Crystal	Space group	System	Theory	Static dielectric constant κ
Sn2HfGeN4	Cm	+3% uniaxial strain along [010], other dimensions held	PBEsol	22.4
Li2PbGeS4	I-42m	-2.4% uniaxial strain along [001]	PBEsol	40.4
Sr2LaAgF8	I4/mmm, no. 139	-	PBEsol	8.8
CsRbBr2	P-6m2, no. 187	-	PBEsol	5.4